First-principles data

When a carbon–gallium defect pair (C_O–Ga_Si) in α-quartz SiO2 (space group P3_221) (charge 0, spin 1/2, about C1 symmetry, nucleus: O with 1 C at 1.38 Å and 1 Si at 1.64 Å, 1.38 Å from the atom with the most spin) is calculated with HSE, the net p spin on the atom (in its PAW sphere) is 0.091 electrons.

We ran r²SCAN+rVV10 on Zr(NMe2)4 adsorbed on bare InP(110) (intact molecule, surface coverage 0.68 nm^-2) and found that its deformation energy of the surface is 0.39 eV, its deformation energy of the adsorbate is 1.14 eV, its interaction energy of the deformed adsorbate and surface is -3.77 eV and its nonlocal dispersion term of the adsorption energy is -0.82 eV.

We ran r²SCAN on a Ga atom (bonded to 4 O; 3.17 Å from the defect) at interstitial H (charge -1; as H on metal; nearest metals Ga at 1.5 Å, In at 3.0 Å, Ga at 3.2 Å, Ga at 3.4 Å and Ga at 3.5 Å) in amorphous InGaZnO4 of low density (4.75 g/cm³) (remark: not checked against measurements; a learned potential made the glass; usually not the lowest form at this charge; without the cell's charged background, about 0.2 eV higher per unit of positive charge; with the core hole its sign may differ) and found that its initial-state Ga 1s binding-energy shift (relative to its element's mean in the defect-free film) is -0.36 eV and its initial-state Ga 1s binding-energy shift (relative to the same atom without the defect) is -0.06 eV.

When perovskite SrHfO3 with 1 Sr substituting for Hf and 1 O vacancy per 8 formula units (lowest-energy configuration found, zero stress, space group P1, pseudocubic axes with a ≤ b ≤ c) is calculated with GGA-PBEsol (remark: the same calculation in r2SCAN+rVV10 missed its lab check), the soft-mode frequency along a is 220 cm-1, the soft-mode frequency along b is 190 cm-1, the soft-mode frequency along c is 199 cm-1, the soft-mode share of the ionic permittivity along a is 0.10, the soft-mode share of the ionic permittivity along b is 0.08 and the soft-mode share of the ionic permittivity along c is 0.09.

When the etch step NF3(g) → F (on 1 Ti) + NF2 (on 1 Ti) (NF3 breaking its N-F bond) on clean TiC(100) slab (surface unit cell of 1.21 nm²) is calculated with r²SCAN+rVV10 (remark: a structure isn't fully relaxed), the zero-point correction to the activation barrier (from the adsorbed state) is -0.06 eV and the zero-point correction to the transition-state energy (relative to the separated reactants) is -0.03 eV.

We ran r²SCAN-D4//ωB97X-D3(BJ) on gaseous MoO(NMe2)⁺ (triplet, cation of: (dimethylamido)oxomolybdenum) (remark: the singlet is spin-contaminated, so the true gap may differ much) and found that its electronic energy of the singlet relative to the triplet is 0.11 eV.

We ran rev-vdW-DF2//r²SCAN+rVV10 on the reaction Hf(acac)4* → Hf vacancy + Hf(acac)4(g) at a top Hf atom (originally bonded to 6 F) on amorphous HfF4 (1.39 nm² cell) (remark: not checked against measurements; a state may be metastable; crowded by its periodic images; includes a rearrangement of the surface; one site of one small amorphous model) and found that its desorption energy of the etch product is 2.28 eV.

When the gas-phase dissociative ionization e⁻ + SiH2ClBr → SiH2Br + Cl⁺ + 2 e⁻ is calculated with ωB97M-V//ωB97X-D3(BJ) (remark: not checked against measurements), the thermochemical threshold energy at 0 K is 17.71 eV.

When baddeleyite-type (P21/c) Hf0.5Zr0.5O2 with Sn substituting 6.25% of the cations and uncompensated vacancies on 1.56% of the O sites (0 GPa, Hf15Zr15Sn2O63 quasirandom supercell, single configuration) is calculated with GGA-PBEsol (remark: not checked against measurements), the shortest edge of the pseudocubic cell is 5.101 Å, the middle edge of the pseudocubic cell is 5.200 Å and the longest edge of the pseudocubic cell is 5.286 Å.

We ran r²SCAN+rVV10 on a vacuum-separated ZrO2 (110) slab containing 4 cation planes and constructed from the nonpolar orthorhombic structure (space group Pbcn) (indices based on a 5.0 × 5.6 × 5.2 Å unit cell, bare surfaces) (remark: not checked against measurements; the Pbcn crystal isn't quite a minimum; it may have no barrier to the lower form; only metastable) and found that its mean bond length of O bound to 2 cations (at the surface) is 2.00 Å, its mean Bader charge of O bound to 2 cations (at the surface) is -1.25 e, its mean bond length of O bound to 3 cations (at the surface) is 2.13 Å, its mean Bader charge of O bound to 3 cations (at the surface) is -1.32 e, its mean bond length of O bound to 4 cations (at the surface) is 2.18 Å and its mean Bader charge of O bound to 4 cations (at the surface) is -1.37 e.

We ran optB88-vdW//rev-vdW-DF2 on adsorbed SiHCl3 on Ni(111) (remark: the same calculation in rev-vdW-DF2 missed its lab check on binding energies; some starts fell apart, so it may be short-lived) and found that its harmonic free energy of adsorption at 10 Pa (200 °C) is 0.63 eV, its harmonic free energy of adsorption at 10 Pa (300 °C) is 0.86 eV and its harmonic free energy of adsorption at 10 Pa (400 °C) is 1.09 eV.

We ran ωB97X-D3(BJ) on gaseous Ru(acac)2⁺ (quartet, cation of: bis(acetylacetonato)ruthenium) and found that its zero-point energy is 6.198 eV.